First-principles data

| compound | case | method | remark | core-level Sb 3d5/2 binding-energy shift (relative to Sb bonded to 3 N in gaseous Sb(NMe2)3) [eV] | final-state (screening) part of the Sb 3d5/2 shift (relative to Sb bonded to 3 N in gaseous Sb(NMe2)3) [eV] |
|---|---|---|---|---|---|
| (101) face of alpha-cristobalite SiO2 carrying 4.9 hydroxyls per square nanometre as single silanols | Sb atom (in C2H7NOSb; bonded to O and N, and to O of the surface) of the adsorbed product of the step O-Sb(NMe2)2* + H2O → O-Sb(NMe2)(OH)* + HNMe2 (earlier: Sb(NMe2)3 binds at O-H and loses NMe2 as HNMe2), coverage = 0.61/nm2 | r²SCAN ΔSCF on r²SCAN+rVV10 geometries | not checked against measurements; the product may have lower forms; less sure, as electrons probably drifted into a level that the hole pulls down | 1.87 | -0.22 |